| Compound | Case | Theory | Remark | Isotropic ¹¹⁵In hyperfine coupling [MHz] | Principal ¹¹⁵In hyperfine value (smallest in size) [MHz] | Principal ¹¹⁵In hyperfine value (middle in size) [MHz] | Principal ¹¹⁵In hyperfine value (largest in size) [MHz] |
|---|---|---|---|---|---|---|---|
| non-crystalline InGaZnO$_4$ formed by cooling at 3 kelvin per picosecond | In atom (neighbours O at 2.04, 2.07, 2.09, 2.11 and 2.34 Å; nearest metal Zn at 3.04 Å; 3.65 Å from the defect) at an O vacancy holding one H (charge 0; as H on metal; the missing O was bonded to 1 In and 2 Ga; nearest metals Ga at 1.8 Å, Ga at 2.2 Å, In at 2.4 Å, In at 3.2 Å and In at 3.7 Å) | LAK on r2SCAN geometries | not checked against measurements; a learned potential made the glass; it may ionize in a larger cell; the isotropic part lacks core polarization; this form is never the stable one in HSE06 | 161 | 159 | 159 | 165 |